Calculated properties

Crystal	System	Functional	Remark	Nuclear quadrupole coupling constant C_Q of ¹⁷O [MHz]
amorphous In-Ga mixed oxide with a molar In-to-Ga ratio of 3:1	O atom (bonded to 2 In and 1 Ga; 1.64 Å from the defect) at interstitial H (charge -1; as a hydroxyl; nearest metals Ga at 2.3 Å, Ga at 2.4 Å, In at 2.8 Å, In at 3.0 Å and In at 3.1 Å)	LAK on r2SCAN geometries	such values missed their lab check; a learned potential made the glass; it may ionize in a larger cell; metals trap two of the electrons, and in HSE06 such forms are almost never as stable as charge +1	3.29